Computed values

With PET-MAD-S 1.6 (machine-learned potential), we obtain for In5P2Sb3 (Imm2) a lowest ω_opt(Γ) (< 0 if imaginary) of 40.16 cm^-1, a lattice thermal conductivity (κxx + κyy + κzz)/3 at room temperature of 10.14 W m⁻¹ K⁻¹ and a mean κ_lat of the monoisotopic crystal at room temperature of 10.18 W m⁻¹ K⁻¹.
With Tersoff (force field), we obtain for 2H-SiC (shear strain of +1.2% between the [11-20] and [1-100] directions) a lowest ω_opt(Γ) (< 0 if imaginary) of 343.0 cm^-1.
Calculations on AgYSSe (R3m) (with the lattice vectors of NaYSSe) with PBEsol+D3(BJ)+SOC yield a lowest ω_opt(Γ) (< 0 if imaginary) of 19.52 cm^-1.
Calculations on TlIn3H4Se4 (P1) (with the lattice vectors of TlIn3H4S4) with rVV10 yield a lowest ω_opt(Γ) (< 0 if imaginary) of 32.84 cm^-1.